{"formula": "SrTiO3(001) (tetragonal, SrO-terminated), bare before adsorption of 0.8 HBr per nm²", "case": "surface unit cell of 1.21 nm²", "xc": "r2SCAN+rVV10", "remark": "from a provisional projection", "mean ICOHP per Br-Sr bond, added Br with 2 Sr neighbors [eV]": -0.87, "ICOBI bond index of the Br–Sr bonds, averaged over added Br with Sr coordination number 2": 0.15}